Computed values

PBEsol predicts that TaV5Ni2 in P-4m2 has a density of states within about 0.4 eV of the Fermi level of 1.304 states/eV per atom, a highest zone-centre vibration of the computed cell of 356.9 cm⁻¹ and an energy of mixing from Ta3Ni and V3Ni in the Pm-3n structure of 25.86 meV/atom.
PBEsol gives titanium incorporated on the rhodium sublattice in CsCl-type RhIn in Pm-3m, cubic (1 out of 16) a density of states within about 0.4 eV of the Fermi level of 0.526 states/eV per atom, a spin polarisation near the Fermi level of 7.47 %, a net spin moment of the cell of 1.398 μB and a largest spin moment on one atom of 0.925 μB.
PBEsol gives a neutral La vacancy in La2Ir3RhGe4 in P-4m2 (30-atom cell) a density of states within about 0.4 eV of the Fermi level of 0.545 states/eV per atom.
PBEsol predicts that VCoAs in Pnma has a density of states within about 0.4 eV of the Fermi level of 0.913 states/eV per atom, a spin polarisation near the Fermi level of 20.55 % and a largest spin moment on one atom of 0.605 μB.
HSE06 predicts that ordered Zr0.5Ti1.5CS in P3m1, trigonal has a density of states within about 0.4 eV of the Fermi level of 0.230 states/eV per atom.
LDA gives the neutral rhodium vacancy in IrRhNiAl3 in P3m1, trigonal (36 atoms per supercell) a density of states within about 0.4 eV of the Fermi level of 0.441 states/eV per atom.
rMS-RPBEl predicts that TiNi2Al5 in I4/mmm, tetragonal has a density of states within about 0.4 eV of the Fermi level of 0.328 states/eV per atom.
MGGAC gives neutral zirconium on the hafnium site (site 2 of 2) in Hf4ZrTiN6 in P3, trigonal (36 atoms per supercell) a density of states within about 0.4 eV of the Fermi level of 0.271 states/eV per atom.